First-principles data

Within vdW-DF-C09, a V_Ga^0 center (site 1 of 2) in InGa2AlP4 (P3m1) (32-atom cell) is found to have a total spin magnetic moment of the cell of 1.065 μB and a largest on-site spin moment of 0.386 μB.
A V_Pt^0 center (site 2 of 5) in MnPt14Pd (P4/mmm) (32-atom cell) was studied in GGA-PBEsol (remark: doubtful), where its total spin magnetic moment of the cell equals 9.788 μB.
Within GGA-PBEsol, a Na_Ca center in Cs2Ca2PAs (P4mm) (1 in 8) is found to have a total spin magnetic moment of the cell of 1 μB and a largest on-site spin moment of 0.139 μB.
Within r²SCAN, a Fe_Mn center in Mn4Al13Si4 (I-4m2) (1 in 8) (remark: doubtful: the cells may be in different spin or electronic states, so their differences needn't come from the stated change) is found to have a total spin magnetic moment of the cell of 4.308 μB and a largest on-site spin moment of 1.538 μB.
Within r2SCAN+D4, a neutral Mg vacancy in Mg2Cd3ZnTe6 (P-4m2) (24-atom cell) (remark: doubtful: the moment doesn't fit the electron count, so bands are partly filled on this k-mesh) is found to have a total spin magnetic moment of the cell of 1.856 μB and a largest on-site spin moment of 0.258 μB.
Within r2SCAN+rVV10, a N_O center (site 6 of 6) in CaLaFeSnO6 (Pc) (1 in 24) (remark: not the ground state) is found to have a total spin magnetic moment of the cell of 19 μB and a largest on-site spin moment of 4.052 μB.
Within r2SCAN+rVV10, a Cd_Mn center (site 2 of 2) in CaMn2SnO6 (R3) (1 in 8) is found to have a total spin magnetic moment of the cell of 27 μB and a largest on-site spin moment of 4.127 μB.
A Zr_Cu center in chalcopyrite copper gallium sulfide (1 in 8) was studied in MS0 (remark: doubtful: the moment doesn't fit the electron count, so bands are partly filled on this k-mesh), where its total spin magnetic moment of the cell equals 1.667 μB and its largest on-site spin moment equals 0.933 μB.